{"compound": "GaNbF8", "space_group": "Cmmm", "method": "rev-vdW-DF2", "remark": "doubtful", "harmonic average of the effective mass of holes over crystal directions [m_e]": 4.259}
{"compound": "Ni8AuInSn2", "space_group": "P3m1", "system": "at p = 8 GPa", "method": "vdW-DF2", "V/N [Å³/atom]": 14.4}
{"compound": "YMnC2", "space_group": "Cmcm", "system": "moments aligned ↑↑↓↓", "method": "PBEsol", "V/N [Å³/atom]": 11.6}
{"compound": "NbVF6", "space_group": "I4/mmm", "system": "(110)-plane biaxial strain: +2%", "method": "BEEF-vdW", "total magnetic moment per atom [μB per atom]": 0.00}
{"compound": "ScS2", "space_group": "C2/m", "method": "WC", "formation energy from the elements [eV per atom]": -1.64}
{"compound": "B4NAsSb2", "space_group": "Amm2", "method": "vdW-DF2", "DOS near E_F (about ±0.2 eV) [states/eV per atom]": 0.102}
{"compound": "La2TaNbN4O2", "space_group": "Pm", "system": "on the lattice of Y2TaNbN4O2", "method": "r2SCAN", "remark": "doubtful", "electron effective mass m* [m_e]": 0.88}
{"compound": "TaSe2", "space_group": "P-6m2", "system": "+3.6% shear strain between [1-100] and [0001]", "method": "r²SCAN+D3(BJ)", "remark": "doubtful: the cell's symmetry or starting geometry may have kept it from a lower structure", "strain energy per atom [meV atom⁻¹]": 1.404, "shearing stress [GPa]": 0.058}
{"compound": "ZnCrO2", "space_group": "Cmmm", "method": "HSE06", "remark": "doubtful: it includes the strain energy of another functional's geometry", "formation energy from the elements [eV per atom]": -1.57}
{"compound": "TaNO", "space_group": "C2/m", "system": "(100)-plane biaxial strain: +0.8%", "method": "PBEsol", "remark": "doubtful", "harmonic average of the effective mass of holes over crystal directions [m_e]": 1.084}
{"compound": "CsNbO3", "space_group": "P4mm", "method": "HSE06", "calculated VBM–CBM gap [eV]": 3.06}
{"compound": "Pd3Pt2Ni3", "space_group": "R3m", "system": "FM state", "method": "PBEsol", "a-axis length [Å]": 2.688, "c [Å]": 51.11, "volumetric mass density [g/cc]": 13.79, "mean nearest-neighbour distance [Å]": 2.595}